First-principles data

fluorinated β-Ga2O3 (010) surface with an F coverage of 11.6 nm⁻², ligand transfer F* + SiCl4 → Cl* + SiFCl3, which hands Cl to a top Ga atom (originally bonded to 3 F and 2 O), 1.37 nm² cell by r2SCAN+rVV10 (remark: the ligand ends on another atom; the surface is metastable, as it has a lower form) => Cl-Ga distance in the product between the atoms that were meant to bond 3.58 Å